Relaxed structures from a DFT study of interstitial H near the interface of ZrO2/SiO2 on Si(001)

They can include metastable forms and reference structures, such as a clean host or a free molecule. Learned potentials proposed many of the starting structures, and made any amorphous part.

A periodic cell (H5O130Si122Zr33, net moment 1 μB), relaxed in r2SCAN:
290
Lattice="10.8885 0 0 0 10.8885 0 1.0815 -0.3679 38.1182" pbc="T T T"
O 2.86 2.744 0.159
O 8.324 8.125 0.218
Si 4.039 3.87 0.298
Si 9.461 9.287 0.287
Si 1.597 1.747 0.433
Si 2.006 7.062 0.402
Si 4.11 9.397 0.431
Si 7.203 6.986 0.516
Si 7.518 1.813 0.584
Si 9.192 3.593 0.62
Si 2.835 0.065 1.625
Si 0.248 8.167 1.562
Si 8.49 0.038 1.737
Si 5.682 2.798 1.666
Si 3.038 5.477 1.738
Si 8.317 5.399 1.811
Si 5.64 8.212 1.763
Si 0.111 2.78 1.871
Si 4.281 1.392 2.989
Si 9.793 6.809 3.014
Si 1.541 9.547 3.015
Si 1.572 4.172 3.089
Si 4.352 6.818 3.146
Si 7.042 9.588 3.067
Si 9.795 1.31 3.212
Si 6.937 4.117 3.174
Si 5.639 0.044 4.402
Si 2.941 2.752 4.393
Si 2.923 8.204 4.402
Si 8.415 8.181 4.387
Si 0.27 -0.036 4.51
Si 8.36 2.722 4.457
Si 0.226 5.506 4.457
Si 5.658 5.482 4.55
Si 1.62 1.386 5.807
Si 6.994 1.378 5.8
Si 4.265 4.095 5.818
Si 9.746 4.106 5.792
Si 7.071 6.85 5.822
Si 1.581 6.861 5.8
Si 9.749 9.513 5.812
Si 4.296 9.557 5.781
Si 8.377 0.012 7.131
Si 0.227 2.743 7.149
Si 2.964 0.031 7.179
Si 5.652 2.746 7.157
Si 2.925 5.487 7.151
Si 8.407 5.465 7.182
Si 0.22 8.176 7.182
Si 5.675 8.205 7.155
Si 4.329 1.394 8.54
Si 9.731 1.376 8.496
Si 1.577 4.13 8.508
Si 7.017 4.096 8.521
Si 4.31 6.821 8.511
Si 1.585 9.542 8.522
Si 7.044 9.56 8.52
Si 9.759 6.823 8.555
Si 5.712 0.041 9.882
Si 11.071 -0.004 9.851
Si 8.367 2.722 9.879
Si 2.972 2.8 9.853
Si 5.665 5.46 9.885
Si 11.114 5.457 9.901
Si 2.967 8.19 9.879
Si 8.383 8.191 9.896
Si 1.579 1.4 11.093
Si 9.708 4.102 11.222
Si 1.6 6.827 11.241
Si 7.01 6.828 11.247
Si 4.377 9.549 11.211
Si 7.04 1.371 11.309
Si 4.335 4.115 11.295
Si 9.719 9.552 11.287
Si 2.991 0.102 12.409
Si 11.09 2.679 12.464
Si 2.982 5.519 12.631
Si 8.361 5.475 12.605
Si 5.703 8.2 12.65
Si 11.123 8.185 12.594
Si 8.341 -0.025 12.719
Si 5.693 2.74 12.687
Si 1.689 9.623 13.742
Si 1.562 4.047 13.767
Si 9.795 1.35 13.94
Si 4.295 1.313 13.956
Si 9.752 6.835 13.962
Si 7.035 4.13 14.059
Si 4.274 6.933 14.056
Si 7.019 9.494 14.188
Si 2.643 2.497 15.118
Si 10.963 5.207 15.103
Si 0.559 0.191 15.151
Si 8.755 2.986 15.228
Si 3.284 8.776 15.225
Si 5.869 5.783 15.322
Si 5.103 10.402 15.27
Si 8.26 7.861 15.499
O 1.573 1.377 15.654
O 9.868 4.109 15.707
O 7.078 6.775 15.793
H 0.864 5.842 16.181
O 3.111 3.246 16.487
O 11.158 10.215 16.517
O 8.23 2.212 16.569
H 5.368 -0.049 16.671
O 5.11 5.422 16.721
O 2.464 8.629 16.672
O 8.921 8.114 16.989
Si 1.268 9.376 17.501
O 6.522 3.602 17.898
Si 2.629 3.42 18.015
O 10.088 5.96 18.019
Si 7.913 2.778 18.055
O 1.114 4.028 18.093
Si 5.361 4.7 18.135
Si 9.8 7.541 18.24
O 11.228 8.307 18.274
O 9.276 3.54 18.532
O 1.982 10.357 18.57
O 3.875 4.259 18.674
Si 10.553 4.551 18.683
O 2.706 2.018 18.818
O 7.52 1.608 19.061
O 6.007 5.641 19.281
Si 2.016 0.746 19.549
O 9.022 7.742 19.669
O 11.396 1.244 19.893
O 6.637 10.239 20.096
O 10.807 4.792 20.256
Si 7.523 0.666 20.364
O 9.092 0.308 20.612
H 3.231 2.858 20.674
Si 6.449 5.275 20.797
O 2.824 0.454 20.903
Si 10.4 1.061 21.137
O 7.909 4.658 21.073
Si 9.198 8.04 21.266
Zr 5.91 8.842 21.313
O 5.386 4.213 21.427
O 3.13 3.042 21.623
O 6.331 6.695 21.563
O 10.389 9.015 21.57
O 7.035 1.387 21.722
O 3.279 5.77 21.682
O 10.074 2.471 21.939
Zr 9.782 4.54 21.878
Si 3.962 4.375 22.127
O 4.114 8.243 22.132
O 7.852 8.586 22.053
O 9.387 6.657 22.17
O 1.515 7.648 22.26
O 11.11 0.331 22.407
Si 2.981 7.141 22.5
O 5.02 10.572 22.62
Zr 3.183 0.89 22.823
Zr 11.526 9.224 23.193
O 11.313 4.855 23.288
Zr 7.542 6.663 23.366
O 2.503 9.932 23.439
Zr 6.499 0.894 23.564
O 4.843 2.038 23.699
O 1.705 2.069 23.651
O 3.754 4.416 23.76
O 6.434 4.994 23.884
Zr 10.481 1.609 24.024
O 8.835 4.902 23.993
O 8.455 2.021 24.102
O 3.278 7.043 24.158
O 5.859 7.55 24.212
Zr 4.488 9.177 24.163
Zr 1.808 3.946 24.474
O 10.662 -0.214 24.835
Zr 10.341 6.092 24.849
O 11.431 7.855 24.79
O 8.665 7.487 24.874
O 6.249 10.129 24.876
Zr 7.515 3.618 25.112
Zr 5.002 5.871 25.078
O 3.687 0.341 25.171
O 10.994 3.043 25.425
O 6.568 1.658 25.609
O 1.242 5.505 25.73
Zr 4.506 2.193 25.819
O 5.564 3.995 26.016
O 2.697 3.039 26.116
Zr 2.13 7.329 26.145
O 3.709 8.744 26.089
O 6.645 6.257 26.453
O 3.708 5.954 26.623
O 8.574 9.77 26.603
O 9.657 5.992 26.712
Zr 6.781 -0.21 26.806
Zr 8.23 7.6 26.892
Zr 10.498 10.407 26.899
O 1.463 0.766 27.015
O 7.951 3.73 27.04
O 1.274 9.119 27.006
Zr 3.03 10.444 27.008
O 9.91 1.438 27.21
Zr 0.913 2.696 27.364
O 4.716 0.849 27.461
O 6.438 8.855 27.677
Zr 6.463 4.9 28.023
O 9.956 7.95 28.12
O 1.911 6.901 28.221
O 7.244 1.105 28.308
O 10.341 3.932 28.356
O 2.194 3.793 28.523
Zr 8.847 2.479 28.553
O 4.874 3.646 28.579
Zr 3.34 5.482 28.666
O 7.966 6.195 28.71
Zr 9.902 5.883 28.902
O 5.182 6.402 28.991
O 2.806 9.66 29.002
O 10.6 10.336 29.03
Zr 11.713 8.524 29.134
Zr 5.577 1.844 29.361
O 0.866 1.878 29.53
Zr 5.749 8.35 29.543
O 7.258 3.449 29.573
O 5.385 10.51 29.859
O 3.683 1.5 30.036
O 11.016 6.973 30.278
Zr 2.325 2.97 30.408
O 9.217 1.859 30.464
O 2.89 5.112 30.572
O 7.367 8.238 30.552
Zr 3.55 10.352 30.693
Zr 10.856 0.486 30.765
O 9.514 4.664 30.937
O 4.407 8.48 31.089
O 0.963 9.386 31.052
O 5.812 2.491 31.431
Zr 7.888 3.246 31.587
O 1.922 0.899 31.803
O 1.02 3.702 31.871
Si 7.678 8.423 32.127
Si 10.544 4.526 32.164
O 3.485 3.379 32.282
O 7.04 4.948 32.265
Zr 11.146 7.912 32.338
O 9.145 7.879 32.398
O 9.844 0.058 32.471
O 2.393 7.226 32.462
O 7.41 9.964 32.522
Si 4.813 2.593 32.715
Zr 2.499 5.194 32.677
O 7.794 1.711 32.838
O 11.195 5.848 32.814
O 3.15 9.85 32.902
O 6.487 7.595 32.95
Si 8.376 0.242 33.128
O 4.239 1.115 33.098
Si 2.717 0.496 33.187
O 4.712 5.947 33.192
Zr 4.055 7.982 33.18
O 9.741 3.618 33.283
Si 6.359 5.948 33.301
O 5.436 3.309 34.045
O 11.178 8.741 34.146
O 1.899 0.8 34.512
O 2.389 5.22 34.643
O 7.183 5.842 34.706
O 8.245 0.071 34.753
Si 9.968 3.456 34.936
O 3.383 7.631 35.038
O 11.493 2.901 35.281
O 9.236 7.485 35.446
O 8.775 2.521 35.463
O 3.474 2.554 35.53
O 9.627 4.928 35.504
Si 1.942 1.972 35.642
Si 5.103 2.803 35.574
Si 10.729 8.16 35.577
O 6.187 1.575 35.735
Si 8.472 6.073 35.678
Si 2.407 6.471 35.664
Si 7.801 1.251 35.764
O 11.793 7.005 35.959
O 5.434 3.819 36.811
O 10.785 9.252 36.809
O 1.859 1.279 37.107
O 2.846 5.897 37.121
O 7.847 6.014 37.178
O 8.156 0.787 37.262
H 5.841 9.597 37.337
H 10.764 3.65 37.413
O 4.111 7.89 38.075

A periodic cell (H5O130Si122Zr33, net moment 1 μB), relaxed in r2SCAN:
290
Lattice="10.8885 0 0 0 10.8885 0 1.0815 -0.3679 38.1182" pbc="T T T"
O 2.876 2.748 0.159
O 8.335 8.127 0.22
Si 4.053 3.875 0.298
Si 9.472 9.289 0.294
Si 1.613 1.752 0.429
Si 2.015 7.063 0.41
Si 4.118 9.4 0.446
Si 7.213 6.987 0.508
Si 7.527 1.812 0.586
Si 9.199 3.59 0.628
Si 2.84 0.067 1.636
Si 0.253 8.163 1.572
Si 8.492 0.034 1.743
Si 5.689 2.794 1.671
Si 3.045 5.473 1.745
Si 8.318 5.397 1.813
Si 5.648 8.204 1.768
Si 0.119 2.772 1.874
Si 4.286 1.39 2.999
Si 9.794 6.804 3.022
Si 1.544 9.544 3.026
Si 1.577 4.165 3.096
Si 7.046 9.582 3.075
Si 9.799 1.305 3.219
Si 6.941 4.113 3.181
Si 4.357 6.812 3.155
Si 5.639 0.035 4.412
Si 2.942 2.745 4.405
Si 2.925 8.197 4.413
Si 8.415 8.173 4.399
Si 8.362 2.714 4.466
Si 0.225 5.496 4.466
Si 0.268 10.844 4.523
Si 5.658 5.472 4.562
Si 1.619 1.377 5.82
Si 6.994 1.368 5.811
Si 4.264 4.085 5.835
Si 9.746 4.096 5.806
Si 1.58 6.85 5.811
Si 7.07 6.84 5.837
Si 4.296 9.548 5.794
Si 9.747 9.502 5.828
Si 8.371 0 7.148
Si 2.961 0.019 7.194
Si 0.224 2.73 7.166
Si 5.649 2.731 7.173
Si 2.919 5.474 7.168
Si 8.404 5.451 7.197
Si 0.217 8.16 7.197
Si 5.67 8.193 7.172
Si 9.726 1.361 8.514
Si 1.572 4.114 8.529
Si 7.012 4.081 8.536
Si 4.302 6.809 8.53
Si 1.579 9.529 8.538
Si 7.036 9.548 8.541
Si 4.325 1.378 8.561
Si 9.757 6.805 8.574
Si 5.7 0.022 9.911
Si 11.065 -0.022 9.872
Si 8.357 2.703 9.897
Si 2.963 2.78 9.877
Si 5.656 5.441 9.9
Si 11.105 5.435 9.928
Si 2.956 8.176 9.9
Si 8.378 8.175 9.913
Si 1.571 1.378 11.122
Si 4.357 9.532 11.244
Si 7.032 1.356 11.334
Si 4.326 4.097 11.315
Si 9.696 4.073 11.25
Si 1.591 6.811 11.264
Si 7 6.811 11.257
Si 9.713 9.532 11.309
Si 2.97 0.081 12.457
Si 11.076 2.646 12.499
Si 8.342 5.455 12.619
Si 11.109 8.161 12.623
Si 8.334 -0.046 12.742
Si 5.681 2.723 12.712
Si 2.973 5.501 12.652
Si 5.689 8.17 12.668
Si 1.546 4.035 13.783
Si 1.672 9.587 13.792
Si 4.282 1.306 13.993
Si 9.792 1.303 13.988
Si 9.728 6.806 13.982
Si 7.016 4.122 14.083
Si 4.273 6.899 14.086
Si 7 9.471 14.195
Si 2.623 2.498 15.147
Si 10.945 5.185 15.129
Si 0.562 0.145 15.229
Si 8.741 2.971 15.227
Si 3.291 8.741 15.252
Si 5.095 10.383 15.288
Si 5.845 5.754 15.392
Si 8.228 7.84 15.505
O 1.557 1.367 15.645
O 9.858 4.077 15.739
O 7.051 6.759 15.858
H 0.844 5.82 16.209
O 3.018 3.242 16.535
O 8.174 2.212 16.561
O 11.254 10.226 16.648
H 5.372 -0.085 16.692
O 2.505 8.571 16.71
O 5.07 5.387 16.785
O 8.925 8.147 16.97
Si 1.344 9.314 17.593
O 6.438 3.55 17.95
Si 7.813 2.715 18.048
O 9.954 5.928 17.976
Si 2.512 3.335 18.071
O 1.011 4.01 18.14
Si 5.251 4.627 18.196
Si 9.784 7.533 18.213
O 11.253 8.211 18.268
O 9.188 3.461 18.612
O 3.78 4.148 18.72
Si 10.454 4.556 18.686
O 2.117 10.177 18.724
O 2.443 1.889 18.755
O 7.419 1.476 18.976
O 5.869 5.554 19.372
O 9.011 7.774 19.638
Si 2.092 0.611 19.68
O 6.468 10.025 19.904
Si 7.435 0.417 20.189
O 11.454 0.764 20.188
H 9.445 2.674 20.197
O 9.002 -0.027 20.287
O 10.657 4.863 20.25
Si 6.309 5.191 20.895
O 3.045 0.538 20.968
Si 10.148 0.775 21.096
O 9.694 2.415 21.115
O 7.772 4.578 21.169
Si 9.194 8.058 21.23
Zr 5.879 8.775 21.319
O 5.233 4.134 21.522
O 7.114 1.091 21.612
O 6.281 6.662 21.589
O 10.396 9.011 21.587
O 3.202 5.704 21.848
Zr 9.691 4.531 21.904
O 4.027 8.206 21.993
O 7.818 8.607 22.004
O 9.326 6.642 22.09
O 2.793 3.112 22.266
Si 3.863 4.308 22.333
O 1.43 7.59 22.36
Si 2.922 7.137 22.523
O 10.371 0.417 22.642
O 5.362 10.237 22.609
Zr 3.118 1.061 22.934
O 11.242 4.679 23.215
Zr 11.471 9.225 23.276
O 2.438 9.946 23.341
Zr 7.57 6.678 23.392
Zr 6.646 0.815 23.529
O 5.012 1.932 23.503
O 1.36 1.739 23.797
O 6.45 5.04 23.915
O 8.489 2.111 23.967
O 3.888 4.475 24.002
O 8.837 4.94 23.99
O 5.862 7.633 24.131
O 3.321 7.169 24.173
Zr 4.382 9.191 24.172
Zr 1.832 3.702 24.312
Zr 10.356 1.441 24.524
O 11.443 7.806 24.82
Zr 10.453 5.984 24.855
O 8.729 7.477 24.854
O 6.166 10.16 24.933
O 3.659 0.351 25.037
O 10.696 10.408 24.977
Zr 7.503 3.641 25.1
Zr 5.022 5.942 25.104
O 6.62 1.694 25.528
O 10.965 3.182 25.496
O 1.424 5.477 25.538
Zr 4.494 2.284 25.583
O 2.662 2.992 26.112
O 5.605 4.04 26.09
O 3.702 8.809 26.107
Zr 2.144 7.317 26.155
O 6.702 6.298 26.431
O 8.49 9.778 26.558
O 9.808 6.03 26.733
O 3.782 6.061 26.681
Zr 6.672 -0.205 26.816
O 9.811 1.378 26.938
Zr 8.266 7.636 26.857
O 1.375 0.766 26.984
O 8.019 3.769 27.003
O 1.315 9.114 27.038
Zr 10.426 10.236 27.009
Zr 3.006 10.536 26.968
O 4.707 0.896 27.371
Zr 0.981 2.735 27.361
O 6.44 8.839 27.677
Zr 6.511 4.926 28.009
O 9.996 8.134 28.022
O 1.871 6.861 28.225
O 7.236 1.127 28.28
Zr 8.867 2.43 28.447
O 10.36 3.906 28.352
O 2.239 3.844 28.518
O 4.895 3.744 28.651
Zr 3.405 5.515 28.686
O 8.055 6.231 28.666
Zr 9.974 5.872 28.861
O 5.257 6.429 29.014
O 2.827 9.715 28.974
Zr 0.894 8.551 29.141
O 10.63 10.396 29.083
Zr 5.578 1.894 29.306
O 0.92 1.912 29.508
O 7.326 3.463 29.501
Zr 5.798 8.376 29.549
O 5.405 10.538 29.813
O 3.709 1.532 30.009
O 10.991 7.036 30.248
O 9.256 1.874 30.391
Zr 2.366 3.013 30.397
O 7.432 8.275 30.539
O 2.892 5.171 30.578
Zr 3.581 10.38 30.671
Zr 10.906 0.546 30.782
O 9.572 4.678 30.921
O 4.428 8.511 31.075
O 1.036 9.413 31.056
O 5.856 2.524 31.389
Zr 7.937 3.271 31.519
O 1.975 0.935 31.796
O 1.065 3.713 31.878
Si 7.723 8.455 32.118
Si 10.59 4.546 32.158
O 7.078 4.965 32.229
O 3.544 3.423 32.251
Zr 11.184 7.949 32.338
O 9.187 7.915 32.413
O 9.882 0.098 32.469
O 2.429 7.261 32.469
O 7.446 9.996 32.509
Si 4.871 2.632 32.686
Zr 2.544 5.224 32.678
O 7.839 1.751 32.793
O 11.241 5.879 32.787
O 6.528 7.617 32.925
O 3.209 9.887 32.902
Si 8.406 0.281 33.109
O 4.293 1.158 33.08
Si 2.775 0.532 33.178
O 4.753 5.974 33.174
Zr 4.094 8.013 33.177
O 9.785 3.648 33.28
Si 6.403 5.967 33.27
O 5.474 3.342 34.031
O 11.21 8.772 34.148
O 1.946 0.831 34.498
O 2.423 5.243 34.642
O 8.268 0.113 34.733
O 7.228 5.86 34.676
Si 10.004 3.482 34.931
O 3.428 7.648 35.037
O 11.526 2.922 35.28
O 9.268 7.506 35.443
O 3.506 2.585 35.521
O 8.806 2.551 35.458
O 9.666 4.953 35.503
Si 1.976 1.995 35.635
Si 5.134 2.834 35.56
Si 10.759 8.184 35.576
O 6.217 1.606 35.722
Si 8.504 6.093 35.666
Si 2.444 6.495 35.664
Si 7.829 1.283 35.756
O 11.831 7.033 35.953
O 5.455 3.835 36.814
O 10.804 9.264 36.819
O 1.889 1.292 37.096
O 2.867 5.908 37.121
O 7.865 6.029 37.161
O 8.179 0.806 37.251
H 10.769 3.642 37.419
H 5.85 9.6 37.353
O 4.116 7.896 38.091

A periodic cell (H5O130Si122Zr33, charge +1), relaxed in r2SCAN:
290
Lattice="10.8885 0 0 0 10.8885 0 1.0815 -0.3679 38.1182" pbc="T T T"
O 2.853 2.74 0.142
O 8.319 8.117 0.21
Si 4.031 3.865 0.309
Si 9.451 9.283 0.309
Si 1.592 1.745 0.438
Si 1.995 7.058 0.425
Si 4.095 9.39 0.44
Si 7.197 6.982 0.529
Si 7.509 1.81 0.6
Si 9.18 3.587 0.63
Si 2.822 0.06 1.633
Si 0.236 8.161 1.581
Si 5.67 2.79 1.677
Si 8.474 0.031 1.752
Si 8.308 5.393 1.822
Si 3.028 5.468 1.752
Si 5.628 8.206 1.77
Si 0.102 2.773 1.876
Si 4.267 1.385 3
Si 9.78 6.801 3.029
Si 1.53 9.543 3.028
Si 1.559 4.163 3.1
Si 7.027 9.58 3.079
Si 9.785 1.305 3.221
Si 6.926 4.111 3.184
Si 4.344 6.811 3.157
Si 5.624 0.036 4.413
Si 2.927 2.743 4.404
Si 2.912 8.197 4.413
Si 8.4 8.173 4.399
Si 0.257 -0.042 4.522
Si 8.348 2.714 4.467
Si 0.213 5.497 4.47
Si 5.646 5.473 4.562
Si 1.606 1.378 5.819
Si 6.981 1.37 5.809
Si 4.252 4.086 5.829
Si 9.732 4.097 5.804
Si 7.057 6.841 5.835
Si 1.569 6.853 5.81
Si 4.283 9.548 5.793
Si 9.735 9.505 5.823
Si 8.362 0.003 7.141
Si 2.95 0.021 7.19
Si 0.213 2.734 7.162
Si 5.637 2.736 7.167
Si 2.912 5.478 7.162
Si 8.392 5.455 7.193
Si 0.206 8.166 7.191
Si 5.66 8.195 7.167
Si 9.716 1.366 8.508
Si 1.564 4.12 8.519
Si 6.999 4.086 8.529
Si 4.296 6.812 8.524
Si 1.57 9.532 8.532
Si 7.03 9.55 8.531
Si 4.316 1.382 8.551
Si 9.745 6.813 8.565
Si 5.698 0.028 9.895
Si 11.055 -0.017 9.862
Si 8.347 2.711 9.886
Si 2.957 2.788 9.863
Si 5.651 5.448 9.896
Si 11.099 5.447 9.911
Si 2.951 8.181 9.89
Si 8.369 8.18 9.908
Si 1.564 1.387 11.101
Si 9.687 4.091 11.226
Si 4.362 9.537 11.225
Si 7.026 1.358 11.32
Si 4.32 4.101 11.305
Si 1.584 6.819 11.25
Si 6.997 6.816 11.258
Si 9.703 9.539 11.3
Si 2.978 0.094 12.421
Si 11.062 2.663 12.463
Si 2.963 5.505 12.634
Si 8.349 5.465 12.618
Si 11.108 8.175 12.61
Si 8.326 -0.037 12.734
Si 5.679 2.725 12.696
Si 5.688 8.183 12.663
Si 1.53 4.036 13.754
Si 1.678 9.613 13.754
Si 4.278 1.306 13.972
Si 9.786 1.333 13.956
Si 9.742 6.822 13.984
Si 7.025 4.111 14.067
Si 4.259 6.906 14.064
Si 7.002 9.483 14.201
Si 2.619 2.506 15.109
Si 10.948 5.185 15.12
Si 0.56 0.184 15.169
Si 8.745 2.972 15.239
Si 3.272 8.749 15.224
Si 5.857 5.758 15.33
Si 5.082 10.386 15.28
Si 8.238 7.845 15.51
O 1.567 1.377 15.676
O 9.855 4.09 15.743
O 7.057 6.761 15.804
H 0.847 5.803 16.213
O 3.065 3.343 16.437
O 11.155 10.198 16.537
O 8.219 2.204 16.592
H 5.343 -0.075 16.687
O 5.127 5.391 16.747
O 2.447 8.582 16.673
O 8.877 8.074 17.027
Si 1.249 9.318 17.496
Si 2.645 3.382 17.993
O 6.56 3.613 17.988
Si 7.92 2.744 18.081
O 10.037 5.905 18.075
O 1.124 3.979 18.168
Si 5.354 4.675 18.159
Si 9.773 7.497 18.253
O 11.206 8.242 18.267
O 2.753 1.882 18.572
O 9.301 3.452 18.609
O 1.947 10.25 18.617
O 3.884 4.2 18.684
Si 10.558 4.503 18.714
O 7.478 1.545 19.055
O 5.956 5.647 19.323
Si 2.149 0.706 19.468
O 9.016 7.741 19.712
O 0.721 1.282 20.003
O 6.725 10.087 20.01
Si 7.627 0.542 20.287
O 10.798 4.789 20.294
O 9.234 0.275 20.424
O 3.102 0.348 20.737
Si 6.436 5.25 20.815
Si 10.472 1.048 21.096
O 7.898 4.627 21.104
Si 9.201 8.03 21.298
Zr 5.987 8.82 21.313
O 5.391 4.222 21.499
O 6.416 6.714 21.542
O 7.202 1.128 21.729
O 3.189 2.872 21.724
O 3.216 5.65 21.746
O 10.379 8.996 21.653
O 10.087 2.441 21.915
Zr 9.771 4.512 21.885
O 4.168 8.156 22.013
Si 3.923 4.23 22.142
O 7.845 8.643 22.1
O 9.354 6.649 22.201
O 1.569 7.665 22.234
O 11.096 0.311 22.41
Si 3.018 7.09 22.453
Zr 3.467 0.895 22.571
H 1.808 2.544 22.572
O 5.27 10.362 22.596
Zr 0.732 9.244 23.179
O 11.319 4.823 23.329
O 2.623 9.997 23.302
Zr 7.544 6.633 23.4
O 1.722 2.112 23.466
Zr 6.699 0.797 23.622
O 5.035 1.917 23.627
O 3.796 4.358 23.827
O 6.443 4.991 23.905
Zr 10.483 1.582 24.018
O 8.841 4.892 24.032
O 8.488 1.997 24.102
O 3.306 7.07 24.133
O 5.849 7.583 24.144
Zr 4.438 9.167 24.218
Zr 1.847 4.041 24.578
O 10.731 -0.21 24.848
Zr 10.333 6.132 24.837
O 11.482 7.87 24.776
O 8.669 7.508 24.868
O 6.242 10.106 24.935
Zr 7.512 3.614 25.141
Zr 5.003 5.867 25.076
O 3.721 0.296 25.167
O 11.097 2.957 25.403
O 6.631 1.641 25.635
Zr 4.545 2.148 25.74
O 1.219 5.52 25.774
O 5.571 3.969 26.02
O 2.729 2.967 26.091
O 3.724 8.734 26.118
Zr 2.133 7.345 26.181
O 6.645 6.263 26.428
O 3.689 5.925 26.596
O 8.585 9.791 26.6
O 9.67 6.017 26.698
Zr 6.79 -0.208 26.874
Zr 8.24 7.617 26.905
Zr 10.51 10.406 26.929
O 1.488 0.748 27.045
O 7.975 3.751 27.042
O 1.297 9.122 27.02
Zr 3.056 10.46 27.053
O 9.927 1.443 27.221
O 4.738 0.883 27.446
Zr 0.94 2.671 27.403
O 6.468 8.843 27.694
Zr 6.484 4.917 28.035
O 9.971 7.972 28.113
O 1.936 6.911 28.229
O 7.265 1.124 28.338
O 10.369 3.946 28.34
O 2.239 3.776 28.506
Zr 8.875 2.494 28.581
O 4.897 3.696 28.619
Zr 3.366 5.478 28.687
O 7.98 6.223 28.695
Zr 9.92 5.892 28.909
O 5.197 6.42 28.972
O 2.819 9.676 29.022
O 10.618 10.345 29.039
Zr 0.838 8.532 29.159
Zr 5.593 1.883 29.377
O 0.877 1.887 29.524
O 7.287 3.477 29.574
Zr 5.767 8.355 29.573
O 5.406 10.517 29.839
O 3.703 1.514 30.03
O 11.027 6.974 30.269
Zr 2.334 2.978 30.419
O 9.244 1.874 30.474
O 2.877 5.118 30.564
O 7.384 8.225 30.569
Zr 3.587 10.367 30.714
Zr 10.873 0.489 30.792
O 9.534 4.679 30.922
O 4.423 8.494 31.097
O 0.955 9.39 31.068
O 5.826 2.51 31.429
Zr 7.905 3.265 31.614
O 1.933 0.908 31.794
O 1.028 3.701 31.875
Si 7.689 8.419 32.148
Si 10.555 4.533 32.161
O 3.5 3.393 32.27
O 7.042 4.962 32.262
O 9.157 7.874 32.41
Zr 11.156 7.921 32.378
O 9.849 0.066 32.475
O 2.405 7.234 32.47
O 7.422 9.965 32.52
Si 4.825 2.604 32.718
Zr 2.511 5.202 32.702
O 7.795 1.711 32.826
O 11.209 5.853 32.811
O 3.154 9.857 32.898
O 6.491 7.6 32.965
Si 8.378 0.245 33.137
O 4.247 1.116 33.063
Si 2.723 0.504 33.189
O 4.714 5.953 33.195
Zr 4.058 7.988 33.217
O 9.73 3.63 33.268
Si 6.362 5.951 33.315
O 5.44 3.314 34.046
O 11.174 8.755 34.164
O 1.899 0.807 34.505
O 2.392 5.226 34.651
O 7.183 5.839 34.712
O 8.243 0.075 34.755
Si 9.965 3.46 34.935
O 3.379 7.628 35.049
O 11.492 2.905 35.259
O 8.767 2.524 35.442
O 9.23 7.489 35.443
O 3.472 2.558 35.507
O 9.629 4.934 35.49
Si 1.94 1.977 35.645
Si 5.102 2.806 35.584
Si 10.718 8.167 35.6
O 6.184 1.574 35.724
Si 8.472 6.074 35.692
Si 2.399 6.471 35.69
Si 7.798 1.255 35.774
O 11.784 7.003 35.95
O 5.431 3.82 36.815
O 10.783 9.254 36.825
O 1.855 1.283 37.102
O 2.832 5.892 37.136
O 7.848 6.006 37.184
O 8.158 0.796 37.264
H 5.82 9.589 37.341
H 10.738 3.632 37.411
O 4.096 7.883 38.079
